With MACE-MPA-0 (machine-learned potential), we obtain for rhombohedral BiRbO$_{2}$ (R$\bar{3}$m) an E$_{f}$ of -1.41 eV per atom.
Calculations on trigonal Mn$_{2}$SeTe (P3m1) with PET-OMat-S (machine-learned potential) (remark: not the ground state) yield an E$_{f}$ of -0.21 eV per atom.
With rSCAN, we obtain for rhombohedral VKSe$_{2}$ (R3m) (remark: doubtful: it includes the strain energy of another functional's geometry) an E$_{f}$ of -1.12 eV per atom.
Calculations on AuBi3 (Pm-3m) with SevenNet-0 (machine-learned potential) yield an E$_{f}$ of 0.15 eV per atom.
With GGA-PBEsol, we obtain for HfTi3O8 (Cmmm) (remark: doubtful: it includes the strain energy of another functional's geometry) an E$_{f}$ of -3.32 eV per atom.
With MS2, we obtain for monoclinic Ta$_{2}$S$_{5}$ (C2/m) (remark: doubtful: it includes the strain energy of another functional's geometry) an E$_{f}$ of -0.68 eV per atom.
With GGA-PBE, we obtain for a 2D sheet of PtSSe an E$_{f}$ of -0.36 eV per atom.
With GGA-PBE, we obtain for Sr2ZrTiO6 (I4/m) an E$_{f}$ of -3.20 eV per atom.
Calculations on Cd3In2SiO8 (Cm) with WC (remark: doubtful: it includes the strain energy of another functional's geometry) yield an E$_{f}$ of -1.40 eV per atom.
With PBE+D3(BJ), we obtain for trigonal Sn$_{3}$TiSe$_{8}$ (P$\bar{3}$m1) an E$_{f}$ of -0.53 eV per atom.
With RPBE+D3, we obtain for CdSnO2 (P4mm) (remark: doubtful: it includes the strain energy of another functional's geometry) an E$_{f}$ of -0.97 eV per atom.
Calculations on Sc5InN6 (P4/mmm) with PET-OMat-S+D3(BJ) (machine-learned potential) yield an E$_{f}$ of -1.74 eV per atom.
Calculations on RuZr2N3 (P-3m1) with PET-OMAD-S (machine-learned potential) yield an E$_{f}$ of -1.23 eV per atom.
With LDA, we obtain for PtReS4 (P2/m) an E$_{f}$ of -0.48 eV per atom.
Calculations on KEuPd5Cu5 (Cmm2) with GGA-PBEsol yield an E$_{f}$ of -0.17 eV per atom.
With SevenNet-0 (machine-learned potential), we obtain for hexagonal Cu$_{10}$ScSr (P6/mmm) an E$_{f}$ of -0.09 eV per atom.
With PET-OMat-S (machine-learned potential), we obtain for rhombohedral CrNaSSe (R3m) an E$_{f}$ of -0.88 eV per atom.
With optB88-vdW, we obtain for tetragonal SnPbC$_{2}$ (P$\bar{4}$m2) an E$_{f}$ of 1.07 eV per atom.
With GGA-PBEsol, we obtain for Hg3SeTe2 (P3m1) (remark: doubtful) an E$_{f}$ of -0.18 eV per atom.
With LAK, we obtain for Sr2Co2O5 (P4/mmm) (remark: doubtful: it includes the strain energy of another functional's geometry) an E$_{f}$ of -2.20 eV per atom.
With GGA-PBEsol, we obtain for Ti2NbN3 (P-3m1) an E$_{f}$ of -1.71 eV per atom.
With GGA-PBE, we obtain for Sb2TaMoO8 (I-4) an E$_{f}$ of -1.78 eV per atom.
With optB88-vdW, we obtain for tetragonal CuLiCl$_{2}$ (P4/mmm) an E$_{f}$ of -1.27 eV per atom.
With PBE+D3, we obtain for hexagonal SnSiC$_{2}$ (P6$_{3}$mc) (remark: doubtful: it includes the strain energy of another functional's geometry) an E$_{f}$ of 0.43 eV per atom.
With vdW-DF-C09, we obtain for rhombohedral AlTi$_{5}$SiC$_{3}$ (R3m) an E$_{f}$ of -0.92 eV per atom.
Calculations on rhombohedral double perovskite TaBiBa$_{2}$O$_{6}$ with GGA-PBEsol (remark: doubtful: it includes the strain energy of another functional's geometry) yield an E$_{f}$ of -2.58 eV per atom.
With GGA-PBE, we obtain for tetragonal SnTiPbSrO$_{6}$ (P4mm) (remark: doubtful: it includes the strain energy of another functional's geometry) an E$_{f}$ of -2.21 eV per atom.
Calculations on trigonal ZrWC$_{2}$ (P3m1) with r²SCAN+rVV10 (remark: doubtful: it includes the strain energy of another functional's geometry) yield an E$_{f}$ of -0.10 eV per atom.
Calculations on In5AlP4As2 (Cm) with PBE+D3(BJ) (remark: doubtful: it includes the strain energy of another functional's geometry) yield an E$_{f}$ of -0.23 eV per atom.
With LDA, we obtain for monoclinic SnGeO$_{2}$ (Cm) an E$_{f}$ of -1.21 eV per atom.
Calculations on tetragonal Pb$_{3}$GeS$_{4}$ (P4/mmm) with LDA yield an E$_{f}$ of -0.51 eV per atom.
Calculations on tetragonal AlScTi$_{2}$O$_{6}$ (P4/mmm) with GGA-PBE yield an E$_{f}$ of -2.10 eV per atom.